Computed values

crystal & symmetry & case & functional & remark & result \\
\hline
non-crystalline In-Zn oxide of metal composition In:Zn = 2:1 & - & In atom (neighbours O at 2.08, 2.10, 2.13, 2.18 and 2.23 Å; nearest metal In at 3.12 Å; 4.67 Å from the defect) at an O vacancy (charge +1; the missing O was bonded to 3 In; nearest metals In at 1.5 Å, In at 1.9 Å, In at 3.4 Å, Zn at 3.5 Å and In at 3.5 Å) & r2SCAN & a learned potential made the glass; it may ionize in a larger cell; this form is never the stable one in HSE06 & s-orbital spin population in the atom's PAW sphere 0.004 electrons; p-projected spin density integrated over the atomic PAW sphere 0.002 electrons; atomic d spin population ρd within the PAW radius 0.000 electrons \\
SiC & F4̄3m, No. 216 & Sn substituting for Si at the (111) coherent twin boundary, a rotation twin, charge 0 & HSE06 on r2SCAN geometries & not checked against measurements & segregation energy at the site closest to the fault plane (negative = bound) -0.041 eV \\
CH₃NC(CH₃)NCH* fragmentation step giving CH₃CNCH₃* + HCN* on an Ru(101̄1) slab & - & - & harmonic transition-state theory on r2SCAN+rVV10//rev-vdW-DF2 & the same calculation in rev-vdW-DF2 missed its lab check on barriers & log10 k_fwd (s⁻¹) at 200 °C 7.1; log10 k_fwd (s⁻¹) at 300 °C 8.1; log10 k_fwd (s⁻¹) at 400 °C 8.7; log₁₀(k_−1/s⁻¹), reverse step, per site with θ = 1 for each reacting adsorbate, T = 300 °C 2.8 \\
SiCl₄ + clean bixbyite In₂O₃(111) system & - & coverage 0.56 per nm², intact & RPA+rSE@PBEsol//r2SCAN+rVV10 & not checked against measurements; at best metastable, as a reacted form is lower in r2SCAN+rVV10 & adsorption energy, defined as E(adsorbate/surface) − E(surface) − E(free adsorbate) -0.69 eV \\
InGaZnO₄ with an amorphous structure & - & O atom (of a hydroxyl; neighbours Zn at 1.98 Å (which has 5 O), Zn at 2.14 Å (5 O), In at 2.36 Å (6 O); H at 0.967 Å; 0.97 Å from the defect) at interstitial H (charge -1; as a hydroxyl; nearest metals Zn at 2.5 Å, Zn at 2.5 Å, Ga at 2.7 Å, In at 2.9 Å and Ga at 3.0 Å) & r2SCAN & such values missed their lab check; a learned potential made the glass; it may ionize in a larger cell; metals trap two of the electrons, and in HSE06 such forms are almost never as stable as charge +1 & NQCC C_Q for ¹⁷O -6.51 MHz; ηQ 0.23 \\
the reaction SiCH3* → CH3* + Si* on Si-terminated TiSi(210) (axes b < c < a) & - & - & r2SCAN+rVV10//rev-vdW-DF2 & the same calculation in rev-vdW-DF2 missed its lab check & Ea from the adsorbed reactant 1.02 eV \\
reaction RuCp2* → Ru(cyclo[CCHCHCHCH])(Cp)* + H* on Al-terminated RuAl(100) precovered with 5.0 C2H5 per nm² & - & 1.61 nm² cell & RPBE//rev-vdW-DF2 & the reactant is unbound in this method, so this means little & Ea from the adsorbed reactant 3.51 eV \\
SiO₂(101) (α-cristobalite, single SiOH: 4.9 nm⁻²) & - & Ga atom (in C2H8GaHfO3; bonded to 2 O and 2 C) of the adsorbed product of the step Hf-O-H* + GaMe3 → Hf-O-GaMe2* + CH4 (earlier: HfCl4 binds at O-H and loses Cl as HCl, then H2O replaces the grafted group's Cl with OH, releasing HCl (three times)), coverage 0.61 per nm² & PBEsol ΔSCF on r2SCAN+rVV10 geometries & not checked against measurements; the product may have lower forms & Ga 2p3/2 binding energy shift relative to Ga bonded to 3 C in gas-phase trimethylgallium -0.34 eV \\